| Formula | Space group | Method | K_R (300 K, r2SCAN+U) [GPa] |
|---|---|---|---|
| F6NiPt | R-3, rhombohedral | r²SCAN+U, Reuss's bound at 300 K | 39.7 |
| MoO3Y | Pnma, orthorhombic | r²SCAN+U, Reuss's bound at 300 K | 174.6 |